DFT results

According to PBEsol ΔSCF on r2SCAN+rVV10 geometries, a surface Ir atom (bonded to 9 Ir, and to O of the adsorbate; 1.2 Å below the adsorbate-free surface's top heavy atom) beside intact adsorbed MeOH on 0.25 ML O(fcc)/Ir(111)-(2×2) (adsorbed at an areal density of 0.98/nm²) has a binding energy of the Ir 4f7/2 photoemission line (zero at the Fermi level, calibrated using one measured line) of 60.48 eV and an Ir 4f7/2 binding energy shift relative to the substrate peak of -0.33 eV.